First-principles data

Q: What does ωB97M-V//r2SCAN+rVV10 give for the etch step *Hf + *OH + HF(g) → *Hf-F + H2O(g) (HF turning OH into H2O) on hydroxylated monoclinic HfO2(-111), with 2.3 terminal OH and 2.3 bridging OH per nm² (1.31 nm² cell) (remark: not checked against measurements; a better way to the gas may need less)?
A: The desorption energy of the gaseous product is 1.16 eV.

Q: What does PBEsol give for a lone Mo adatom on the Ga-alloyed Ta(110) surface, with Ga in 25% of top-layer sites (remark: the same calculation in r2SCAN+rVV10 missed its lab check on metal adatoms; the added element's arrangement is assumed)?
A: The adsorption energy from the free atom (negative if bound) is -5.900 eV.

Task: estimate the optB88-vdW//r2SCAN+rVV10 result for the reaction Hthd → C11H19O2* + H* (by C-H scission; Hthd = 2,2,6,6-tetramethyl-3,5-heptanedione (enol)) on bare Ru(0001) (1.57 nm² cell) (remark: not checked against measurements).
Answer: reaction energy (from the separated reactants to the adsorbed products, with the surface annealed) -1.93 eV

Task: estimate the PBEsol result for the band of the symmetric N-H stretch of weakly hydrogen-bonded NH2 bonded to Si (7 modes per cell) at the reacting site before the step N-H* + MoCl5 → N-MoCl4* + HCl on β-Si$_{3}$N$_{4}$(0001) with 6.0 NH$_{2}$/nm² and 6.0 NH/nm² (cell area 1.5 nm²).
Answer: mean length of the stretching bonds 1.023 Å

Q: What does optB88-vdW//rev-vdW-DF2 give for the dissociation of adsorbed NHNH into adsorbed NHN and H on Mo(110) (remark: not checked against measurements)?
A: The reaction energy (each species adsorbed separately) is -0.47 eV.

Task: estimate the RPBE//rev-vdW-DF2 result for the elementary step Rh(CH$_{2}$CHCH$_{2}$)$_{2}$* + * → Rh(CH$_{2}$CHCH$_{2}$)* + CH$_{2}$CHCH$_{2}$* on Rh(211) (remark: this method puts whole depositions too far uphill).
Answer: reaction energy (each species adsorbed separately) -0.74 eV

Q: What does DD-RSH-CAM give for Si$_{\mathrm{i}}$ in tetragonal BTO (remark: the perfect host is probably unstable at 0 K; a further charge may be stable; a lower state may be missing; this method missed its lab check)?
A: The highest stable charge is 4 e and the lowest stable charge is 0.00 e.

Task: estimate the HSE06-D3(BJ)//r2SCAN+rVV10 result for a neutral C atom on Si's site in clean Si(001)-2×1, strained by −1.5% in its plane (2.29 nm² cell) (remark: r2SCAN+rVV10 missed its lab check).
Answer: segregation energy from the ninth atomic layer to the top atomic layer (negative if favourable) -0.62 eV, segregation energy from the ninth atomic layer to the second atomic layer (negative if favourable) -0.10 eV, segregation energy from the ninth atomic layer to the third atomic layer (between the dimer rows) (negative if favourable) 0.39 eV, segregation energy from the ninth atomic layer to the third atomic layer (under a dimer row) (negative if favourable) -0.60 eV, segregation energy from the ninth atomic layer to the fourth atomic layer (between the dimer rows) (negative if favourable) 0.32 eV and segregation energy from the ninth atomic layer to the fourth atomic layer (under a dimer row) (negative if favourable) -0.66 eV

Q: What does optB88-vdW//rev-vdW-DF2 give for the elementary step H$_{2}$O* → OH* + H* on the Si termination of CoSi$_{2}$(111) at 10.8 nm⁻² O precoverage (surface cell area 1.12 nm²) (remark: the same calculation in rev-vdW-DF2 missed its lab check on clean surfaces' barriers; the surface itself rearranges; the layer rearranges into a lower form than its reference; the layer has a lower arrangement that the search missed; the barrier may be too high, as the path starts above the reactants' lowest state; counts from the reactant's rearranged layer; the top may be too high, as its layer is in a higher form than the reactant's; may include a further rebuilding of the surface)?
A: The activation barrier from the adsorbed reactant is 1.78 eV.

Task: estimate the PBE0-D3(BJ) result for the gas-phase reaction ZrHCl3 → ZrCl3 + H (remark: not checked against measurements).
Answer: bond dissociation enthalpy at 298 K 277.1 kJ/mol and reaction entropy at 298 K and 1 bar 111 J/(mol K)

Q: What does transition-state theory on optB88-vdW//r2SCAN+rVV10 (no better than guessing on published processes) give for the initial uptake of bis(ethylcyclopentadienyl)ruthenium after the inhibitor hexamethyldisilazane (100 Pa; a full layer wherever it stays) on TiN(100) (bare) vs. a-Si$_{3}$N$_{4}$ (NH$_{2}$: 4.3 nm⁻², NH: 4.3 nm⁻²) (p$_{precursor}$ = 10 Pa) (remark: r2SCAN+rVV10 missed its lab check on sticking probabilities; first steps on ideal surfaces, not a film's selectivity; one patch of a glass that a learned potential made; the slab has a lower form; this approach missed its lab check on selectivity; uptake on Si3N4 is rough; uptake on TiN(100) is rough)?
A: The log10 of the uptake rate on TiN(100) over that on Si3N4 (150 °C) is 1.9, the log10 of the uptake rate on TiN(100) over that on Si3N4 (250 °C) is 1.6 and the log10 of the uptake rate on TiN(100) over that on Si3N4 (350 °C) is 1.5.

Q: What does HSE06 give for W$_{\mathrm{i}}$ in monoclinic zirconium dioxide (μ$_{i}$ = μ$_{i}$(pure element) for every species) (remark: a lower state may be missing; an unsure finite-size correction; a hybrid suits this metal reservoir poorly; not checked against measurements)?
A: The formation energy with Fermi level at valence band top (charge +6) is -10.30 eV.

Task: estimate the r2SCAN with spin–orbit coupling + Boltzmann transport with a constant mean free path result for BaPdAs [P$\bar{6}$m2] (r2SCAN-relaxed structure) (remark: not checked against measurements; without dispersion, so weakly bound layers or chains may lie too far apart).
Answer: transverse orbital magnetoresistance Δρ/ρ (averaged over three axes, with field times mean free path at 100 T nm) 0.20 %, transverse orbital magnetoresistance Δρ/ρ (averaged over three axes, with field times mean free path at 1000 T nm) 13 %, longitudinal orbital magnetoresistance Δρ/ρ (averaged over three axes, with field times mean free path at 100 T nm) 0.087 % and longitudinal orbital magnetoresistance Δρ/ρ (averaged over three axes, with field times mean free path at 1000 T nm) 2.8 %

Task: estimate the ωB97X-D3(BJ) result for the product-side complex on the gas-phase ligand-exchange pathway from Al(CH$_{3}$)$_{2}$Cl + SiCl$_{4}$ to Al(CH$_{3}$)Cl$_{2}$ + SiCl$_{3}$CH$_{3}$ (spin multiplicity 1).
Answer: Al-C distance (bond that the reaction breaks) 3.84 Å, Al-C Mayer bond order (bond that the reaction breaks) 0.00, Si-Cl distance (bond that the reaction breaks) 3.75 Å, Si-Cl Mayer bond order (bond that the reaction breaks) 0.02, Al-Cl distance (bond that the reaction forms) 2.12 Å and Al-Cl Mayer bond order (bond that the reaction forms) 1.11

Task: estimate the ωB97M-V//r2SCAN+rVV10 result for N$_{2}$H$_{4}$ on Si$_{0.5}$Ge$_{0.5}$(100) where every dimer has OH on its Si atom and H on its Ge atom, these alternating sides along the row (adsorbed without dissociation, 0.82/nm²) (remark: not checked against measurements; one random arrangement of the alloy).
Answer: adsorption energy (negative if bound) -0.71 eV

Q: What does HSE06 (partly with r2SCAN force constants) + T-matrix and Boltzmann transport give for O$_{\mathrm{C}}$ in carbon [Fd$\bar{3}$m] (charge state -1, 1 unpaired electron, free-carrier scattering neglected, defect concentration 1 × 10²⁰ cm⁻³) (remark: the same calculation in r2SCAN missed its lab check on dopants that give free carriers; leaves out scattering by the defect's spin or reorientation; rough, as its spin state depends on the k-points)?
A: The lattice thermal conductivity at 300 K (with only the defect's mass change) is 2240 W/(m K) and the lattice thermal conductivity at 300 K (with only the defect's force-constant change) is 812 W/(m K).

Task: estimate the B2GP-PLYP-D3(BJ)//ωB97X-D3(BJ) result for the gas-phase dissociative ionization e⁻ + HfF2(NMe2) → HfF(NMe2) + F⁺ + 2 e⁻ (remark: not checked against measurements).
Answer: thermochemical threshold energy at 0 K 24.11 eV

Q: What does one-shot HSE06 on r2SCAN+rVV10 orbitals and geometries give for a free-standing (011) slab of polar orthorhombic (Pca21) Hf$_{0.5}$Zr$_{0.5}$O$_{2}$ with 8 cation layers (polarized along c, alternating planes of hafnium and zirconium, 2 oxygen per 37 Å² of each face exchanged for 2 fluorine apiece) (remark: not checked against measurements; includes the effect of the field from its faces' net charge; rough, as the bare film leaves this phase)?
A: The energy change from the bare film (per O replaced by 2 F, taking up HF and giving off H2O, negative if favorable) is -1.840 eV.

Task: estimate the r2SCAN+rVV10 result for (111)-oriented bixbyite-phase Y$_{2}$O$_{3}$ with HCl adsorbed on its previously bare surface at an areal density of 0.5 nm⁻² (1.94 nm² surface cell) (remark: from a provisional projection).
Answer: mean ICOHP of the intact back bonds to Y before the modification (surface O bonded to 1 H of the added atoms) -4.43 eV and mean ICOHP of the intact back bonds to Y after the modification (surface O bonded to 1 H of the added atoms) -2.70 eV

Task: estimate the detailed balance with unit sticking on optB88-vdW//rev-vdW-DF2 result for CH3Cl adsorbed on Si/Ti-terminated Ti5Si3(0001) (remark: the same calculation in rev-vdW-DF2 missed its lab check on binding energies; the program warned about an electronic state; some starts fell apart, so it may be short-lived).
Answer: log10 of the desorption rate constant in s⁻¹ (200 °C) 7.5, log10 of the desorption rate constant in s⁻¹ (300 °C) 8.7 and log10 of the desorption rate constant in s⁻¹ (400 °C) 9.6

Task: estimate the r2SCAN on r2SCAN+rVV10 geometries result for the reaction Si-C + H2O → Si-OH + H-C of one molecule with one Si-C bond in hydrogenated amorphous SiCN with 21 atomic percent hydrogen (simulated as Si$_{46}$N$_{32}$C$_{26}$H$_{28}$) (for cleavage of one typical 2.08 Å bond between the Si under attack (bound to 1 H, 1 N, 2 C) and the departing C (bound to 1 H, 3 Si, at 93°, 120° and 138° to that bond)) (remark: not checked against measurements; the glass is a bond-switching model; this glass's gap and easiest reactions may be those of defects).
Answer: energy of the molecule beside the bond before it reacts (relative to the free gas and the empty glass) 0.39 eV

Task: estimate the PBE0-D3(BJ)//ωB97X-D3(BJ) result for the gas-phase dissociative electron attachment e⁻ + SiCl3(NEt2) → SiCl2(NEt2) + Cl⁻ (remark: not checked against measurements).
Answer: thermochemical threshold energy at 0 K 1.10 eV

Task: estimate the r2SCAN-D4//ωB97X-D3(BJ) result for the gas-phase dissociative ionization e⁻ + BMe(NH3) → B(NH3) + CH3⁺ + 2 e⁻ (remark: not checked against measurements).
Answer: thermochemical threshold energy at 0 K 13.63 eV

Q: What does ωB97X-D3(BJ) give for gaseous WOI⁻ (triplet, anion of: iodooxotungsten) (remark: a ground state's spin is unsure)?
A: The harmonic wavenumber (mode 1 of 3 in ascending order) is 62 cm-1, the harmonic wavenumber (mode 2 of 3 in ascending order) is 170 cm-1 and the harmonic wavenumber (mode 3 of 3 in ascending order) is 997 cm-1.